Calculated properties

## hydroxylated α-cristobalite SiO₂(101) (single silanols, 4.9 OH/nm²), reaction O-H* + SnMe(NMe2)3 → O-SnMe(NMe2)2* + HNMe2 (first ligand exchange), calculated in a cell of 1.63 square nanometers
transition-state theory on rev-vdW-DF2//r2SCAN+rVV10 results
remark: r2SCAN+rVV10 missed its lab check on barriers; a barrierless path may exist
log10(k/s⁻¹) from the adsorbed state at 100 °C: 11.7
log10(k/s⁻¹) from the adsorbed state at 200 °C: 11.7
log10(k/s⁻¹) from the adsorbed state at 300 °C: 11.7
log10(k/s⁻¹) from the adsorbed state at 400 °C: 11.7